First-principles data

- AlHfNi (P-62m): r2SCAN spin polarisation of the current, negative for the minority spin 0.00 %, lowest plasma frequency of any direction 1.11 eV, highest plasma frequency of any direction 5.10 eV, resistivity times mean free path 23.1 10⁻¹⁶ Ω m², resistivity times mean free path, along the best axis 8.9 10⁻¹⁶ Ω m², resistivity times mean free path, along the worst axis 117.7 10⁻¹⁶ Ω m²
- Al₂FeOsTa₂ (P4/mmm): r2SCAN spin polarisation of the current, negative for the minority spin 1 %, lowest plasma frequency of any direction 2.97 eV, highest plasma frequency of any direction 4.58 eV, resistivity times mean free path 12.4 10⁻¹⁶ Ω m², resistivity times mean free path, along the best axis 10.0 10⁻¹⁶ Ω m², resistivity times mean free path, along the worst axis 23.6 10⁻¹⁶ Ω m²
- HfIrSi (Pnma): r2SCAN spin polarisation of the current, negative for the minority spin 0.00 %, lowest plasma frequency of any direction 2.50 eV, highest plasma frequency of any direction 3.11 eV, resistivity times mean free path 18.9 10⁻¹⁶ Ω m², resistivity times mean free path, along the best axis 16.1 10⁻¹⁶ Ω m², resistivity times mean free path, along the worst axis 23.8 10⁻¹⁶ Ω m²
- Al₃ReTa₂ (P6₃/mmc): r2SCAN spin polarisation of the current, negative for the minority spin 0.00 %, lowest plasma frequency of any direction 2.45 eV, highest plasma frequency of any direction 2.70 eV, resistivity times mean free path 27.1 10⁻¹⁶ Ω m², resistivity times mean free path, along the best axis 25.7 10⁻¹⁶ Ω m², resistivity times mean free path, along the worst axis 30.6 10⁻¹⁶ Ω m²
- breithauptite (NiSb) (P63/mmc): r2SCAN spin polarisation of the current, negative for the minority spin 0.00 %, lowest plasma frequency of any direction 6.26 eV, highest plasma frequency of any direction 6.56 eV, resistivity times mean free path 10.1 10⁻¹⁶ Ω m², resistivity times mean free path, along the best axis 9.9 10⁻¹⁶ Ω m², resistivity times mean free path, along the worst axis 10.4 10⁻¹⁶ Ω m²
- AcNi5 (P6/mmm): r2SCAN spin polarisation of the current, negative for the minority spin 8 %, lowest plasma frequency of any direction 3.70 eV, highest plasma frequency of any direction 4.32 eV, resistivity times mean free path 12.5 10⁻¹⁶ Ω m², resistivity times mean free path, along the best axis 10.0 10⁻¹⁶ Ω m², resistivity times mean free path, along the worst axis 14.3 10⁻¹⁶ Ω m²
- Co₃Fe₂Ga (P-3m1): r2SCAN spin polarisation of the current, negative for the minority spin 100 %, lowest plasma frequency of any direction 4.85 eV, highest plasma frequency of any direction 5.62 eV, resistivity times mean free path 15.0 10⁻¹⁶ Ω m², resistivity times mean free path, along the best axis 13.8 10⁻¹⁶ Ω m², resistivity times mean free path, along the worst axis 17.9 10⁻¹⁶ Ω m²
- NbRh (P4/mmm): r2SCAN spin polarisation of the current, negative for the minority spin 0.00 %, lowest plasma frequency of any direction 7.62 eV, highest plasma frequency of any direction 7.81 eV, resistivity times mean free path 5.8 10⁻¹⁶ Ω m², resistivity times mean free path, along the best axis 5.7 10⁻¹⁶ Ω m², resistivity times mean free path, along the worst axis 5.9 10⁻¹⁶ Ω m²
- α-MoSi₂ (I4/mmm): r2SCAN spin polarisation of the current, negative for the minority spin 0.00 %, lowest plasma frequency of any direction 2.15 eV, highest plasma frequency of any direction 2.64 eV, resistivity times mean free path 58.8 10⁻¹⁶ Ω m², resistivity times mean free path, along the best axis 50.1 10⁻¹⁶ Ω m², resistivity times mean free path, along the worst axis 64.4 10⁻¹⁶ Ω m²
- Al₂BeCo₃ (P4/mmm): r2SCAN spin polarisation of the current, negative for the minority spin 0.00 %, lowest plasma frequency of any direction 3.78 eV, highest plasma frequency of any direction 4.84 eV, resistivity times mean free path 13.8 10⁻¹⁶ Ω m², resistivity times mean free path, along the best axis 11.9 10⁻¹⁶ Ω m², resistivity times mean free path, along the worst axis 20.8 10⁻¹⁶ Ω m²
- Ir₃LaNi₂ (Amm2): r2SCAN spin polarisation of the current, negative for the minority spin 0.00 %, lowest plasma frequency of any direction 3.53 eV, highest plasma frequency of any direction 3.91 eV, resistivity times mean free path 11.7 10⁻¹⁶ Ω m², resistivity times mean free path, along the best axis 11.2 10⁻¹⁶ Ω m², resistivity times mean free path, along the worst axis 12.7 10⁻¹⁶ Ω m²
- LaRu₂Si₂ (I4/mmm): r2SCAN spin polarisation of the current, negative for the minority spin 0.00 %, lowest plasma frequency of any direction 3.37 eV, highest plasma frequency of any direction 5.49 eV, resistivity times mean free path 16.8 10⁻¹⁶ Ω m², resistivity times mean free path, along the best axis 10.3 10⁻¹⁶ Ω m², resistivity times mean free path, along the worst axis 24.7 10⁻¹⁶ Ω m²
- AlNiSc (Cmcm): r2SCAN spin polarisation of the current, negative for the minority spin 0.00 %, lowest plasma frequency of any direction 2.51 eV, highest plasma frequency of any direction 4.39 eV, resistivity times mean free path 13.5 10⁻¹⁶ Ω m², resistivity times mean free path, along the best axis 10.0 10⁻¹⁶ Ω m², resistivity times mean free path, along the worst axis 26.9 10⁻¹⁶ Ω m²
- Al₃CuHfLu (R3m): r2SCAN spin polarisation of the current, negative for the minority spin -17 %, lowest plasma frequency of any direction 4.14 eV, highest plasma frequency of any direction 4.38 eV, resistivity times mean free path 13.2 10⁻¹⁶ Ω m², resistivity times mean free path, along the best axis 12.1 10⁻¹⁶ Ω m², resistivity times mean free path, along the worst axis 13.8 10⁻¹⁶ Ω m²
- Al₂NiRu (Fm-3m): r2SCAN spin polarisation of the current, negative for the minority spin 0.00 %, lowest plasma frequency of any direction 4.94 eV, highest plasma frequency of any direction 4.94 eV, resistivity times mean free path 13.4 10⁻¹⁶ Ω m², resistivity times mean free path, along the best axis 13.4 10⁻¹⁶ Ω m², resistivity times mean free path, along the worst axis 13.4 10⁻¹⁶ Ω m²
- Ni₄ScZn (F-43m): r2SCAN spin polarisation of the current, negative for the minority spin 0.00 %, lowest plasma frequency of any direction 4.02 eV, highest plasma frequency of any direction 4.02 eV, resistivity times mean free path 11.5 10⁻¹⁶ Ω m², resistivity times mean free path, along the best axis 11.5 10⁻¹⁶ Ω m², resistivity times mean free path, along the worst axis 11.5 10⁻¹⁶ Ω m²
- full-Heusler Ru₂SiV: r2SCAN spin polarisation of the current, negative for the minority spin 0.00 %, lowest plasma frequency of any direction 2.18 eV, highest plasma frequency of any direction 2.18 eV, resistivity times mean free path 23.4 10⁻¹⁶ Ω m², resistivity times mean free path, along the best axis 23.4 10⁻¹⁶ Ω m², resistivity times mean free path, along the worst axis 23.4 10⁻¹⁶ Ω m²
- Al₃NiRu₂ (Pmma): r2SCAN spin polarisation of the current, negative for the minority spin 0.00 %, lowest plasma frequency of any direction 3.80 eV, highest plasma frequency of any direction 5.03 eV, resistivity times mean free path 16.2 10⁻¹⁶ Ω m², resistivity times mean free path, along the best axis 12.4 10⁻¹⁶ Ω m², resistivity times mean free path, along the worst axis 20.5 10⁻¹⁶ Ω m²
- Co₂Si₂Y (I4/mmm): r2SCAN spin polarisation of the current, negative for the minority spin 0.00 %, lowest plasma frequency of any direction 3.47 eV, highest plasma frequency of any direction 5.06 eV, resistivity times mean free path 14.9 10⁻¹⁶ Ω m², resistivity times mean free path, along the best axis 10.9 10⁻¹⁶ Ω m², resistivity times mean free path, along the worst axis 18.2 10⁻¹⁶ Ω m²
- AlRh (Pnma): r2SCAN spin polarisation of the current, negative for the minority spin 0.00 %, lowest plasma frequency of any direction 4.63 eV, highest plasma frequency of any direction 5.90 eV, resistivity times mean free path 12.2 10⁻¹⁶ Ω m², resistivity times mean free path, along the best axis 9.4 10⁻¹⁶ Ω m², resistivity times mean free path, along the worst axis 14.9 10⁻¹⁶ Ω m²
- CsCl-type CoHf: r2SCAN spin polarisation of the current, negative for the minority spin 65 %, lowest plasma frequency of any direction 4.70 eV, highest plasma frequency of any direction 4.70 eV, resistivity times mean free path 13.6 10⁻¹⁶ Ω m², resistivity times mean free path, along the best axis 13.6 10⁻¹⁶ Ω m², resistivity times mean free path, along the worst axis 13.6 10⁻¹⁶ Ω m²
- Al₄Ra (I4/mmm): r2SCAN spin polarisation of the current, negative for the minority spin 0.00 %, lowest plasma frequency of any direction 2.03 eV, highest plasma frequency of any direction 4.11 eV, resistivity times mean free path 29.8 10⁻¹⁶ Ω m², resistivity times mean free path, along the best axis 22.8 10⁻¹⁶ Ω m², resistivity times mean free path, along the worst axis 78.0 10⁻¹⁶ Ω m²
- C15 Co₂Hf (Fd-3m): r2SCAN spin polarisation of the current, negative for the minority spin 54 %, lowest plasma frequency of any direction 3.25 eV, highest plasma frequency of any direction 3.25 eV, resistivity times mean free path 18.1 10⁻¹⁶ Ω m², resistivity times mean free path, along the best axis 18.1 10⁻¹⁶ Ω m², resistivity times mean free path, along the worst axis 18.1 10⁻¹⁶ Ω m²
- B2 MnNi (Pm-3m): r2SCAN spin polarisation of the current, negative for the minority spin 80 %, lowest plasma frequency of any direction 6.34 eV, highest plasma frequency of any direction 6.34 eV, resistivity times mean free path 10.0 10⁻¹⁶ Ω m², resistivity times mean free path, along the best axis 10.0 10⁻¹⁶ Ω m², resistivity times mean free path, along the worst axis 10.0 10⁻¹⁶ Ω m²